* N2H4* on F-precovered Ru(0001), 11.8 F nm⁻², 1.02 nm² of surface per periodic cell: rev-vdW-DF2 shortest N-Ru distance (adsorbate N, surface Ru) 2.15 Å, d_max(N-H) within the adsorbate 1.04 Å, intra-adsorbate N–N bond length 1.46 Å